At the MS-PBEl level, Mn2CoGe (F-43m) (+1.5% uniaxial strain along [001]) shows a volume of 12.6 Å³/atom.